| Formula | System | Theory | Frequency ω at which the normalized cumulative κL of 100 nm grains reaches 50% [cm^-1] | Frequency ω at which the normalized cumulative κL of 100 nm grains reaches 90% [cm^-1] |
|---|---|---|---|---|
| perovskite HoVO3 | temperature: 600 K | r²SCAN+U | 71 | 352 |